{"formula": "Pt₁₂VY₃", "sg": "P4/mmm", "xc": "DFT (r2SCAN)", "site moments (V) [μB]": 1.35}
{"formula": "MnPd8Zn2", "sg": "Immm", "xc": "DFT (r2SCAN)", "site moments (Mn) [μB]": 4.15}
{"formula": "cubic double perovskite barium gadolinium niobate", "xc": "DFT (r2SCAN)", "site moments (Gd) [μB]": 6.83}
{"formula": "CrO₆Pu", "sg": "C2", "xc": "r2SCAN+rVV10", "site moments (Pu) [μB]": 1.63}
{"formula": "Ba₃Fe₂LaO₉", "sg": "P3̄m1", "xc": "r2SCAN+U", "site moments (Fe) [μB]": 3.26}
{"formula": "Cs₂CuO₁₂Pu₃", "sg": "P1̄", "xc": "r2SCAN+U", "site moments (Cu) [μB]": 0.59}
{"formula": "Br₅Fr₂Mn", "sg": "I4mm", "xc": "r2SCAN+U+rVV10", "site moments (Mn) [μB]": 3.98}
{"formula": "Mn₃Na₄PaSe₈", "sg": "R3̄m", "xc": "DFT (r2SCAN)", "site moments (Mn) [μB]": 4.29, "site moments (Pa) [μB]": 0.19}
{"formula": "AcCo₃F₁₂Rb₂", "sg": "R3̄", "xc": "r2SCAN+U", "site moments (Co) [μB]": 2.83}
{"formula": "GaNiPt₄", "sg": "Cmmm", "xc": "DFT (r2SCAN)", "site moments (Ni) [μB]": 0.94}
{"formula": "Br₆KLiU", "sg": "P3̄1c", "xc": "r2SCAN+U", "site moments (U) [μB]": 1.97}
{"formula": "Fe₅MoTi₆", "sg": "Cmmm", "xc": "DFT (r2SCAN)", "site moments (Mo) [μB]": 0.39}
{"formula": "Bi₂CoY₅", "sg": "Pnma", "xc": "r2SCAN+rVV10", "site moments (Co) [μB]": -1.11}
{"formula": "MoPt₅", "sg": "Cmmm", "xc": "DFT (r2SCAN)", "site moments (Mo) [μB]": 0.50}
{"formula": "Mn₄MoV₃", "sg": "Pmmm", "xc": "DFT (r2SCAN)", "site moments (Mo) [μB]": -1.13}
{"formula": "I₈LiNp₂", "sg": "P1̄", "xc": "r2SCAN+rVV10", "site moments (Np) [μB]": 3.48}
{"formula": "Ca₃P₆Pa₂Pu", "sg": "C2/m", "xc": "DFT (r2SCAN)", "site moments (Pa) [μB]": 0.21, "site moments (Pu) [μB]": 4.74}
{"formula": "Ca2TiRuO6", "sg": "P21/c", "xc": "DFT (r2SCAN)", "site moments (Ti) [μB]": -0.06, "site moments (Ru) [μB]": 1.13}
{"formula": "Zn2RhF8", "sg": "C2/m", "xc": "DFT (r2SCAN)", "site moments (Rh) [μB]": 0.56}
{"formula": "KNaPaI6", "sg": "P-31c", "xc": "r2SCAN+rVV10", "site moments (Pa) [μB]": 1.04}
{"formula": "Br₆Ga₂Pa", "sg": "R3̄", "xc": "r2SCAN+rVV10", "site moments (Pa) [μB]": 0.96}
{"formula": "Br₆PuRbY", "sg": "P3̄1c", "xc": "r2SCAN+rVV10", "site moments (Y) [μB]": 0.06, "site moments (Pu) [μB]": 5.47}
{"formula": "Ir₃NiSi₄Y₂", "sg": "P4̄m2", "xc": "DFT (r2SCAN)", "site moments (Ni) [μB]": 0.36}
{"formula": "Cu₂Gd₂Tl", "sg": "Cmmm", "xc": "DFT (r2SCAN)", "site moments (Gd) [μB]": 7.18}